We ran r2SCAN+rVV10//rev-vdW-DF2 on SiH2F2 on Si-terminated C54-TiSi2(111) (remark: the same calculation in rev-vdW-DF2 missed its lab check on binding energies; some starts fell apart, so it may be short-lived) and found that its harmonic free energy of adsorption at 10 Pa and 200 °C is 0.69 eV, its harmonic free energy of adsorption at 10 Pa and 300 °C is 0.93 eV and its harmonic free energy of adsorption at 10 Pa and 400 °C is 1.16 eV. We ran DLPNO-CCSD(T)/CBS//B3LYP-D4 plus ωB97M-V/SMD solvation on Si-H oxidation of SiF3-H by CH3COOOH(aq) (3 additional explicit water molecules, 1 M etchant, stepwise oxidation) (remark: this method missed its lab check; B3LYP-D4 and ωB97M-V disagree, so the saddle may be misplaced) and found that its Gibbs free energy of activation ΔG‡ at 25 °C for the greatest climb from the reactants or any previously reached minimum is 68.2 kJ/mol and its log10 of the Eyring rate constant per bond (s⁻¹) at 25 °C and 1 M etchant is 0.9. When HfCp(NMe2)3 adsorbed on hydroxylated monoclinic ZrO2(-111), with 4.5 bridging OH per nm² (coverage 0.75 × 10¹⁴ cm⁻², molecular state) is calculated with r2SCAN+rVV10 (remark: not checked against measurements; at best metastable, as a reacted form is lower in r2SCAN+rVV10), the adsorption energy (negative if bound) is -1.30 eV. When the step Zn(acac)_ad → Zn_ad + acac_ad on the Ru(0001) slab (acac: acetylacetonate) is calculated with optB88-vdW//rev-vdW-DF2 (remark: the same calculation in rev-vdW-DF2 missed its lab check; the saddle has no imaginary mode on a rigid slab), the forward barrier Ea,fwd, referenced to the adsorbed reactant is 0.03 eV.